{"formula": "amorphous boron silicon oxide (B₀.₅Si₀.₅O₁.₇₅)", "xc": "r2SCAN+rVV10", "remark": "a learned potential made the glass", "mass density (ρ) [g/cm³]": 2.016, "E-modulus [GPa]": 35.5, "average cation CN": 3.50, "average bond length [Å]": 1.511, "formation energy relative to the pure elements [eV/atom]": -2.74}
{"formula": "amorphous Se-Ge-Te (34 at.% Ge and 16 at.% Te, balance Se)", "xc": "r2SCAN with HSE06's shift", "remark": "a learned potential made the glass; this method failed a lab check: Tauc gap, between like materials", "calculated Tauc band gap [eV]": 1.09}
{"formula": "amorphous silicon boron strontium titanium oxide (Si₀.₄₉B₀.₂₁Sr₀.₁₅Ti₀.₁₅O₁.₇₄₅)", "xc": "r2SCAN with HSE06's shift", "remark": "a learned potential made the glass", "calculated Tauc band gap [eV]": 4.74, "n at 633 nm": 1.642}
{"formula": "amorphous Se-S-Ge (31 at.% S and 8 at.% Ge, balance Se)", "xc": "r2SCAN with HSE06's shift", "remark": "a learned potential made the glass", "n at 1550 nm": 2.409}
{"formula": "amorphous Se-Sn (8 at.% Sn, balance Se)", "xc": "r2SCAN with HSE06's shift", "remark": "a learned potential made the glass", "n at 1550 nm": 2.691}
{"formula": "amorphous silicon calcium lanthanum oxide (Si₀.₅₄Ca₀.₃₅La₀.₁₁O₁.₅₉₅)", "xc": "r2SCAN", "remark": "a learned potential made the glass", "static k value": 9.41}
{"formula": "amorphous tantalum silicon titanium oxide (Ta₀.₆Si₀.₂₂Ti₀.₁₈O₂.₃)", "xc": "r2SCAN with HSE06's shift", "remark": "a learned potential made the glass", "calculated Tauc band gap [eV]": 4.55, "n at 633 nm": 1.986}
{"formula": "amorphous niobium zirconium titanium oxide (Nb₀.₃₈Zr₀.₃₃Ti₀.₂₉O₂.₁₉)", "xc": "r2SCAN with HSE06's shift", "remark": "a learned potential made the glass", "calculated Tauc band gap [eV]": 4.24, "n at 633 nm": 2.276}